DFT results

Q: What does r2SCAN+rVV10 give for LiSn2Se3 (Cmcm)?
A: The mass density is 5.59 g/cm3, the formation energy with respect to competing phases is 27 meV per atom, the energy of cohesion is 3.46 eV atom⁻¹ and the DOS at the Fermi level is 0.31 per eV per atom.

Q: What does r2SCAN+rVV10 give for Tl3MoO4(HSeO3)·2H2O (P1)?
A: The net magnetic moment μ is 0.00 μB/atom.

Task: estimate the PBEsol result for kravtsovite (PdAg2S).
Answer: resistivity anisotropy ρ_max/ρ_min 5.16, phonon-limited resistivity along the most conductive direction at 300 K 21.35 μΩ-cm, electron momentum relaxation time at 300 K (Drude model) 17.9 fs, plasma frequency (PBEsol) 2.60 eV, ρph(77 K) from Ziman's resistivity formula 8.35 μΩ-cm and temperature coefficient of the phonon-limited resistivity at 300 K 0.35 % per K

Q: What does r2SCAN, of the electrons alone give for lithium boron nitride (C2/m)?
A: The optical anisotropy Δn is 0.304 and the RI is 1.906.

Task: estimate the r2SCAN result for CaNiCuSi2 (I-4m2).
Answer: calculated band gap Eg 0.00 eV

Task: estimate the rev-vdW-DF2 result for LiGa(CN2)2 (C222).
Answer: V/N 12.9 Å³ per atom

Q: What does r2SCAN give for La2PdIn8 (P4/mmm)?
A: The mass density is 7.70 g/cm3, the formation energy with respect to competing phases is -1 meV per atom, the energy of cohesion is 3.41 eV atom⁻¹ and the DOS at the Fermi level is 0.43 per eV per atom.

Q: What does Boltzmann equation in PET-OMat, on a structure that the potential relaxed and DFT didn't give for SrUO4 (Pbcm) (temperature: 300)?
A: The ratio of coherences' conductivity κC to total lattice thermal conductivity at 300 K (Boltzmann equation, machine-learned force field) is 27 %, the fraction of the scattering of heat-carrying phonons arising from four-phonon (4ph) processes at 300 K in a Boltzmann transport calculation with a machine learning interatomic potential (MLIP) is 14 % and the MFP below which phonons contribute 50% of κ_lat at 300 K (ML potential, BTE) is 2.8 nm.